DFT results

According to hybrid DFT (HSE06), a near-interface V_N–O defect in the SiO2/GaN(1-100) stack (within GaN, 0.5 Å from interface no. 1) (remark: one site in one model) has a total spin moment in charge state +1 of 0.00 Bohr magnetons, a shortest bond length of the O atom, to Si, charge state +1 of 1.788 angstrom and an intrinsic atomic orbital (IAO) partial charge of O in charge state +1 of -0.75 e. At the hybrid DFT (HSE06) level, Ti_Si + H near the Si4O5N2/Si(001) interface (at a depth of 3.1 Å in the Si from interface 1) (remark: one site in one model; the passivant doesn't stay bonded at the defect) shows a total spin moment in charge state +1 of 0.00 Bohr magnetons. At the hybrid DFT (HSE06) level, Mo-site Fe paired with a neighbouring Te vacancy in free-standing ML 2H-MoTe2 (remark: may be a broken-symmetry spin state; such sites, shapes and spins missed their lab check) shows a M_tot (spin only, q = +1) of 5 Bohr magnetons, a M_tot (spin only, q = 0) of 4 Bohr magnetons, a M_tot (spin only, q = -1) of 3 Bohr magnetons and a M_tot (spin only, q = -2) of 4 Bohr magnetons. According to hybrid DFT (HSE06), Pt_ads on free-standing monolayer penta-PdSe2 (remark: the same atoms are lower as another defect; such sites, shapes and spins missed their lab check) has a M_tot (spin only, q = -1) of 1 Bohr magnetons, a d_min(Pt–Se) in charge state -1 of 2.36 angstrom, a Bader partial charge on the Pt atom, cell charge -1 of -0.06 e, a M_tot (spin only, q = -2) of 0.0 Bohr magnetons, a d_min(Pt–Se) in charge state -2 of 2.35 angstrom and a Bader partial charge on the Pt atom, cell charge -2 of -0.11 e. At the hybrid DFT (HSE06) level, V_O + S near the interface of a-HfO2 on a-In2O3 (6.5 Å from interface 1 on the amorphous In2O3 side) (remark: one site in one model) shows a total spin moment in charge state +3 of 1 Bohr magnetons, a shortest bond length of the S atom, to O, charge state +3 of 1.595 angstrom, an intrinsic atomic orbital (IAO) partial charge of S in charge state +3 of 0.52 e and a largest local magnetic moment by Hirshfeld analysis, on S, charge state +3 of 0.54 Bohr magnetons. According to DFT (r2SCAN), an added Ca atom in a-Si:H (H content 10 at.%) (charge state +2, ground-state site in each structural model, averaged over models) (remark: a learned potential made the glass) has a net spin moment of 0.0 Bohr magnetons. According to hybrid DFT (HSE06), Si-site In near the a-SiO2/a-InGaZnO4 interface (distance to interface 1 = 2.1 Å, in a-SiO2, O coordination number 4) (remark: one site in one model) has a total spin moment in charge state -1 of 0.00 Bohr magnetons, a shortest bond length of the In atom, to O, charge state -1 of 1.968 angstrom and an intrinsic atomic orbital (IAO) partial charge of In in charge state -1 of 1.28 e. According to hybrid DFT (HSE06), a vacant O site near the interface of the HfO2/SiO2 stack on the (001) face of Si (a-HfO2, 0.1 Å from interface 3 = 2nd SiO2/HfO2 interface, 2×Hf, 1×Si bonded) (remark: one site in one model) has a total spin moment in charge state +1 of 1 Bohr magnetons, a minimum hafnium–hafnium separation across the vacancy in the +1 charge state of 3.38 angstrom and a largest local magnetic moment by Hirshfeld analysis, on Si, charge state +1 of 0.57 Bohr magnetons. According to hybrid DFT (HSE06), interstitial O near the interface of Hf0.5Zr0.5O2/SiO2 on Si(001) (1.9 Å into the amorphous Hf0.5Zr0.5O2 from interface 3, the second interface of SiO2 with Hf0.5Zr0.5O2, bonded to 1 Hf + 1 O + 1 Zr at charge 0, bonded to 1 Hf + 1 Zr at charge -2) (remark: one site in one model; the defect moves or rebonds away from this site; its depth differs with its charge) has a total spin moment in charge state -2 of 0.00 Bohr magnetons, a shortest bond length of the O atom, to Hf, charge state -2 of 1.955 angstrom and an intrinsic atomic orbital (IAO) partial charge of O in charge state -2 of -0.72 e. According to hybrid DFT (HSE06), oxygen interstitial near the interface between orthorhombic Hf0.5Zr0.5O2(100) and amorphous SiO2 (z = 4.4 Å into a-SiO2 (z = 0 at interface 1), nearest bonded atoms 2 Si at q = 0 and 2 Si at q = -2) (remark: one site in one model; the defect moves or rebonds away from this site) has a total spin moment in charge state -1 of 1 Bohr magnetons, a shortest bond length of the O atom, to Si, charge state -1 of 1.564 angstrom, an intrinsic atomic orbital (IAO) partial charge of O in charge state -1 of -0.93 e and a largest local magnetic moment by Hirshfeld analysis, on O, charge state -1 of 0.87 Bohr magnetons. At the hybrid DFT (HSE06) level, V_O + H near the interface of a-HfO2 on a-Al2O3 (1.9 Å from interface 1 on the amorphous Al2O3 side) (remark: one site in one model; the passivant doesn't stay bonded at the defect) shows a total spin moment in charge state +2 of 1 Bohr magnetons, a shortest bond length of the H atom, to O, charge state +2 of 0.984 angstrom, an intrinsic atomic orbital (IAO) partial charge of H in charge state +2 of 0.37 e and a largest local magnetic moment by Hirshfeld analysis, on Al, charge state +2 of 0.41 Bohr magnetons. According to hybrid DFT (HSE06), N_Si + H near the Si3N4/Si(001) interface (at a depth of 2.1 Å in the Si from interface 1) (remark: one site in one model) has a total spin moment in charge state +1 of 1 Bohr magnetons and a largest local magnetic moment by Hirshfeld analysis, on Si, charge state +1 of 0.49 Bohr magnetons.